Simulation summary

Calculations on the reaction MoCl5 → MoCl4* + Cl* at a full inhibitor layer of phenol (bound by phenol → C6H5O* + ½ H2; 2.7 per nm²) on clean tungsten (110) surface (surface cell area 1.48 nm², p = 10 Pa) with transition-state theory on r²SCAN+rVV10 (remark: not checked against measurements; a higher saddle may lie on the way; the inhibitors move aside, over an unknown barrier; with estimated vibrations) yield a log10(A / s⁻¹) for the reaction from the adsorbed state at 400 °C of 13.2 and a log10 of the forward rate constant from the adsorbed state (s⁻¹) at 400 °C of 3.9.
With transition-state theory on r²SCAN+rVV10, we obtain for the reaction [C4H10O3Si]H* + RuO4 → [C4H10O3Si]ORuO2(OH)* at a full inhibitor layer of butyltrihydroxysilane (bound by Si(nBu)(OH)3 → SiC4H11O3* + ½ H2; 5.1 per nm²) on clean ruthenium (0001) surface (surface cell area 1.57 nm², p = 10 Pa) (remark: not checked against measurements; the adsorbed precursor is ionized, so this holds only at about one per cell; with estimated vibrations) a log10(A / s⁻¹) for the reaction from the adsorbed state at 250 °C of 10.9 and a log10 of the forward rate constant from the adsorbed state (s⁻¹) at 250 °C of -2.8.
With optB88-vdW//r²SCAN+rVV10, we obtain for the reaction MoO2Cl2 → MoO2Cl* + Cl* at a full inhibitor layer of hexafluoroacetylacetone (enol) (bound by Hhfac → C5HO2F6* + ½ H2; 2.8 per nm²) on clean TiN (100) facet (surface cell area 1.78 nm²) (remark: not checked against measurements; its electronic state is in doubt; the top may be a constrained point on the way into the layer) a transition-state energy relative to the separated reactants of 0.81 eV and a ΔE‡ shift of the TS level by the inhibitor (inhibited − uninhibited, best site on each) of 4.29 eV.
Calculations on tris(methylcyclopentadienyl)yttrium adsorbed on amorphous HfO2 with 6.7 OH per 100 Å² of surface (surface cell area 1.19 nm²) with transition-state theory on optB88-vdW//r²SCAN+rVV10 (remark: not checked against measurements; crowded by its periodic images; one patch of a glass that a learned potential made) yield an Arrhenius activation energy of molecular desorption at 250 °C of 1.53 eV, a log10[k_des,mol (s⁻¹)] at 150 °C of 1.5, a log10[k_des,mol (s⁻¹)] at 250 °C of 5.0, a log10[k_des,mol (s⁻¹)] at 350 °C of 7.3 and a log10[k_des,mol (s⁻¹)] at 450 °C of 9.0.
With transition-state theory on ωB97M-V//r²SCAN+rVV10, we obtain for the reaction O-H* + Ru(EtCp)2 → O-Ru(EtCp)* + EtCpH (Ru(EtCp)2 = bis(ethylcyclopentadienyl)ruthenium) at a full inhibitor layer of phenol (bound by phenol + OH* → C6H5O* + H2O; 4.1 per nm²), less one molecule per cell, on amorphous SiO2 with 4.1 OH per 100 Å² of surface (surface cell area 1.45 nm², p = 10 Pa) (remark: not checked against measurements; from a constrained structure, not a true saddle; one patch of a glass that a learned potential made; the slab has a lower form; with estimated vibrations) a log10 of the forward rate constant from the adsorbed state (s⁻¹) at 250 °C of -49.9.